Simulation summary

Q: What does scalar-relativistic r2SCAN give for a free pair of neutral hydrogen and tin atoms (positive sign corresponds to δ+ on Sn, lowest electronic state obtained)?
A: The dipole at 0.05 Å internuclear separation is -0.02 D, the dipole at 0.07 Å internuclear separation is 0.03 D, the dipole at 0.1 Å internuclear separation is 0.06 D, the dipole at 0.125 Å internuclear separation is 0.07 D, the dipole at 0.15 Å internuclear separation is 0.06 D and the dipole at 0.2 Å internuclear separation is 0.07 D.

Task: estimate the ωB97X-D3(BJ) result for gaseous ScHCl2.
Answer: molecular dipole moment 0.46 D

Q: What does ωB97M-V without VV10//ωB97X-D3(BJ) give for gaseous FeF (name: iron monofluoride) (remark: a ground state's spin is unsure)?
A: The molecular dipole moment is 2.18 D.

Task: estimate the PBE0-D3(BJ) result for gaseous Ru(tfac)2 (tfac: trifluoroacetylacetonato).
Answer: μ 0.00 D, ε_HOMO -6.06 eV, calculated energy difference between the LUMO and the HOMO 3.31 eV, ZPE correction to the electronic energy 475.2 kJ mol⁻¹, absolute entropy at 298 K (standard state) 638 J/(mol K) and harmonic wavenumber of the most intense infrared absorption 1633 cm⁻¹

Q: What does scalar-relativistic r2SCAN give for a free pair of neutral beryllium and cobalt atoms (positive sign corresponds to δ+ on Co, lowest electronic state obtained)?
A: The dipole at 0.35 Å internuclear separation is -1.85 D, the dipole at 0.4 Å internuclear separation is -2.13 D, the dipole at 0.45 Å internuclear separation is -2.35 D, the dipole at 0.5 Å internuclear separation is -2.54 D, the dipole at 0.6 Å internuclear separation is -2.89 D and the dipole at 0.7 Å internuclear separation is -3.02 D.

Q: What does ωB97X-D3(BJ) give for gaseous SiF(OH)(OSiH3)2?
A: The molecular dipole moment is 1.27 D.

Task: estimate the PBE0-D3(BJ) result for gaseous AsMe2(NCO).
Answer: μ 3.53 D, ε_HOMO -7.12 eV, calculated energy difference between the LUMO and the HOMO 6.52 eV, ZPE correction to the electronic energy 229.5 kJ mol⁻¹, absolute entropy at 298 K (standard state) 378 J/(mol K) and harmonic wavenumber of the most intense infrared absorption 2342 cm⁻¹

Q: What does ωB97X-D3(BJ) give for gaseous SiH4?
A: The molecular dipole moment is 0.00 D.

Task: estimate the rev-vdW-DF2 result for gaseous Ti(C5H5)2(CH3Se)2 (CH3Se has SMILES C[Se-]) (from the crystal with space group P41212, 4 formula units per primitive cell).
Answer: molecular dipole moment 2.41 D, lowest harmonic vibrational wavenumber 56 cm⁻¹, mean Ti–Se bond distance 2.527 angstrom and mean Ti–C bond distance 2.393 angstrom

Q: What does ωB97M-V without VV10//ωB97X-D3(BJ) give for gaseous HfEtCl (name: chloro(ethyl)hafnium) (remark: the spin-orbit correction may lower a closed shell slightly too much)?
A: The molecular dipole moment is 2.37 D.

Task: estimate the ωB97M-V without VV10//ωB97X-D3(BJ) result for gaseous CBrI2 (name: bromodiiodomethyl radical).
Answer: molecular dipole moment 0.32 D

Q: What does rev-vdW-DF2 give for gaseous In(C7H9O2)3 (C7H9O2 has SMILES CC(=O)C1=C([O-])CCC1) (from the crystal with space group P21/c, 4 formula units per primitive cell, hypothetical packing copied from the Al analogue)?
A: The molecular dipole moment is 0.57 D and the mean In–O bond distance is 2.167 angstrom.